| Compound | Space group | System | Method | Remark | Result |
|---|---|---|---|---|---|
| 3R-NbSe2 | R3m | atomically thin sheet, 1-layer slab | PBE+D3(BJ) | doubtful: the k-mesh, or the interpolation on it, may be too coarse | DOS near EF (about ±0.2 eV) 0.884 states/eV per atom |
| AlMn2Sb(001) surface | P21 | 9.9 Å thick film | PBE | - | DOS near EF (about ±0.2 eV) 0.659 states/eV per atom; spin polarization around the Fermi energy -38.33 %; maximum local spin moment 3.351 Bohr magnetons |
| SeTeZr | P3m1 | - | r2SCAN | - | DOS near EF (about ±0.2 eV) 0.184 states/eV per atom; mean Fermi velocity ⟨vF⟩ 3.949 10⁵ m/s |
| h-Al2Ti(100) surface | - | 3.9 Å thick film | PBE | - | DOS near EF (about ±0.2 eV) 0.772 states/eV per atom |